DFT results

Q: What does DFT-HSE06 give for YGaSnSi (P4/mmm, no. 123) ((110) plane strained biaxially by +2%)?
A: The volume per atom is 21.8 Å^3/atom.

Q: What does optB88-vdW give for LaInSe2 (Pm)?
A: The volume per atom is 27.3 Å^3/atom.

Task: estimate the GFN1-xTB (tight binding) result for Pb2SeTe (Imma, no. 74).
Answer: volume per atom 28.1 Å^3/atom

Q: What does CHGNet 0.3.0 (machine-learned potential) give for CaMn2NbO6 (P1)?
A: The volume per atom is 12.5 Å^3/atom.